TASK gives oxygen interstitial near the heterointerface of an amorphous Al₂O₃ film on amorphous InGaZn₄O₇ (z = 0.3 Å into a-Al₂O₃ (z = 0 at interface 2), nearest bonded atoms 3 Al at q = 0 and 3 Al at q = -2) (remark: one site in one model; a metastable level in HSE06; the defect moves or rebonds away from this site; not converged with the cell's size; the same calculation in HSE06 missed its lab check) a 0/-1 CTL referenced to the VBM of amorphous InGaZn₄O₇ of 0.68 eV and a -1/-2 CTL referenced to the VBM of amorphous InGaZn₄O₇ of 0.41 eV. TASK gives an O vacancy near the interface of amorphous HfO2 on amorphous InGaZn4O7 (2.7 Å into the amorphous InGaZn4O7 from interface 1) (remark: one site in one model; one charge is only metastable; includes a wider rearrangement of the stack; an unsure charge correction; a lower structure may be missing; the same calculation in HSE06 missed its lab check) a +2/+1 CTL referenced to the VBM of amorphous InGaZn₄O₇ of 4.30 eV.